Calculated properties

Ag3NiCl8 in R-3, element: Li by r2SCAN+U -> mean binding energy of Li in the voids 3.84 eV per atom, mean voltage on filling with Li 3.84 V, swelling on filling with Li 6.6 %, Li atoms taken up per formula unit 3
R-manganese dioxide, element: Li by r2SCAN+U -> mean binding energy of Li in the voids 3.27 eV per atom, mean voltage on filling with Li 3.27 V, swelling on filling with Li 14.7 %, Li atoms taken up per formula unit 0.5, energy above rivals once filled with Li 35 meV per atom